Simulation summary

* gas-phase dissociative electron attachment e⁻ + CuCp(N2) → Cu(N2) + Cp⁻: CCSD(T)//ωB97X-D3(BJ) (remark: not checked against measurements; some of this molecule's thresholds have a large triples correction; a ligand is only loosely held, with no true bond) reaction threshold energy from thermochemistry at 0 K 2.05 eV
* gas-phase dissociative ionization e⁻ + AlCl2(iPr-amd) → AlCl2⁺ + iPr-amd + 2 e⁻, iPr-amd: N,N'-diisopropylacetamidinato: PBE0-D3(BJ)//ωB97X-D3(BJ) (remark: not checked against measurements) reaction threshold energy from thermochemistry at 0 K 13.24 eV
* gas-phase ion-pair formation e⁻ + Mg(OH)(Me-amd) → Mg(Me-amd)⁺ + OH⁻ + e⁻, Me-amd: N,N'-dimethylacetamidinato: B2GP-PLYP-D3(BJ)//ωB97X-D3(BJ) (remark: not checked against measurements) reaction threshold energy from thermochemistry at 0 K 8.93 eV
* the gas-phase dissociative ionization e⁻ + P(NH2)(NHtBu)2 → P(NH2)(NHtBu)⁺ + NHtBu + 2 e⁻: PBE0-D3(BJ)//ωB97X-D3(BJ) (remark: not checked against measurements) reaction threshold energy from thermochemistry at 0 K 8.69 eV
* gas-phase dissociative ionization e⁻ + GeH3(NMe2) → GeH3 + NMe2⁺ (rearranged) + 2 e⁻: B2GP-PLYP-D3(BJ)//ωB97X-D3(BJ) (remark: not checked against measurements) reaction threshold energy from thermochemistry at 0 K 8.80 eV
* electron-attachment-induced fragmentation of vapor-phase Nb(CF3)Cl4 into Nb(CF3)Cl3⁻ and neutral Cl: ωB97M-V//ωB97X-D3(BJ) (remark: not checked against measurements) reaction threshold energy from thermochemistry at 0 K -0.05 eV
* the gas-phase dissociative electron attachment e⁻ + SbCl2(NEt2) → SbCl2 + NEt2⁻: CCSD(T)//ωB97X-D3(BJ) (remark: not checked against measurements) reaction threshold energy from thermochemistry at 0 K 1.74 eV
* gas-phase ion-pair formation e⁻ + Pt(CO)3(NH3) → Pt(CO)2(NH3)⁻ (as loosely held pieces) + CO⁺ + e⁻: CCSD(T)//ωB97X-D3(BJ) (remark: not checked against measurements) reaction threshold energy from thermochemistry at 0 K 13.91 eV
* gas-phase dissociative electron attachment e⁻ + W(CO)5(SMe2) → W(CO)5⁻ + Me2S: ωB97M-V//ωB97X-D3(BJ) (remark: not checked against measurements) reaction threshold energy from thermochemistry at 0 K -0.49 eV
* gas-phase dissociative electron attachment e⁻ + BMe2(tBu) → BMe(tBu) + CH3⁻: CCSD(T)//ωB97X-D3(BJ) (remark: not checked against measurements) reaction threshold energy from thermochemistry at 0 K 4.33 eV
* gas-phase ion-pair formation e⁻ + NbCl4(OtBu) → NbCl4⁻ + OtBu⁺ (rearranged) + e⁻: PBE0-D3(BJ)//ωB97X-D3(BJ) (remark: not checked against measurements) reaction threshold energy from thermochemistry at 0 K 6.70 eV
* fragmentation of vapor-phase TaCl3(OH) on electron capture into a structurally rearranged TaCl2(OH)⁻ ion and a neutral chlorine atom: B2GP-PLYP-D3(BJ)//ωB97X-D3(BJ) (remark: not checked against measurements) reaction threshold energy from thermochemistry at 0 K 3.34 eV
* the gas-phase dissociative ionization e⁻ + Mo(C4H6)(CO)2 → Mo(CO)2⁺ + 1,3-C4H6 + 2 e⁻, ligand: butadiene: CCSD(T)//ωB97X-D3(BJ) (remark: not checked against measurements; a large triples correction) reaction threshold energy from thermochemistry at 0 K 9.94 eV
* gas-phase ion-pair formation e⁻ + 4-MeOC6H4NH2 → C6H6N⁺ (SMILES Nc1cc[c]cc1) + OCH3⁻ + e⁻, parent molecule: 4-methoxyaniline: CCSD(T)//ωB97X-D3(BJ) (remark: not checked against measurements) reaction threshold energy from thermochemistry at 0 K 10.47 eV
* the gas-phase ion-pair formation e⁻ + WCl5(NiPr2) → WCl4(NiPr2)⁺ + Cl⁻ + e⁻: r²SCAN-D4//ωB97X-D3(BJ) (remark: not checked against measurements) reaction threshold energy from thermochemistry at 0 K 5.85 eV
* the gas-phase dissociative electron attachment e⁻ + SbCl2(OiPr) → SbCl2⁻ + OiPr: r²SCAN-D4//ωB97X-D3(BJ) (remark: not checked against measurements; a ground state's spin is unsure) reaction threshold energy from thermochemistry at 0 K 1.30 eV
* neutral loss of NCO on electron ionization of gaseous La(NCO)3 (products: La(NCO)2⁺ + NCO + 2 e⁻): ωB97M-V//ωB97X-D3(BJ) (remark: not checked against measurements) reaction threshold energy from thermochemistry at 0 K 10.94 eV
* gas-phase dissociative ionization e⁻ + LaCl3(NHMe2) → LaCl3 + HNMe2⁺ + 2 e⁻: CCSD(T)//ωB97X-D3(BJ) (remark: not checked against measurements) reaction threshold energy from thermochemistry at 0 K 9.77 eV
* gas-phase dissociative electron attachment e⁻ + AsH(OiPr)2 → As(OiPr)2⁻ + H: CCSD(T)//ωB97X-D3(BJ) (remark: not checked against measurements) reaction threshold energy from thermochemistry at 0 K 1.87 eV
* gas-phase dissociative ionization e⁻ + MgCp(SMe) → Mg(SMe) + Cp⁺ + 2 e⁻: CCSD(T)//ωB97X-D3(BJ) (remark: not checked against measurements) reaction threshold energy from thermochemistry at 0 K 12.05 eV
* gas-phase ion-pair formation e⁻ + TiCl(NMe2)2 → TiCl(NMe2)⁻ + NMe2⁺ (rearranged) + e⁻: PBE0-D3(BJ)//ωB97X-D3(BJ) (remark: not checked against measurements; a ground state's spin is unsure) reaction threshold energy from thermochemistry at 0 K 8.74 eV
* gas-phase dissociative ionization of MoO2Cl2(thf) forming THF⁺ and neutral MoO2Cl2 plus 2 e⁻, thf: tetrahydrofuran: r²SCAN-D4//ωB97X-D3(BJ) (remark: not checked against measurements) reaction threshold energy from thermochemistry at 0 K 9.45 eV
* the gas-phase dissociative ionization e⁻ + Ta(CH2SiMe3)Cl4 → TaCl4 + CH2SiMe3⁺ (rearranged) + 2 e⁻: B2GP-PLYP-D3(BJ)//ωB97X-D3(BJ) (remark: not checked against measurements) reaction threshold energy from thermochemistry at 0 K 9.22 eV
* the gas-phase dissociative ionization e⁻ + BMe2(CH2SiMe3) → BMe2⁺ + CH2SiMe3 + 2 e⁻: r²SCAN-D4//ωB97X-D3(BJ) (remark: not checked against measurements) reaction threshold energy from thermochemistry at 0 K 10.27 eV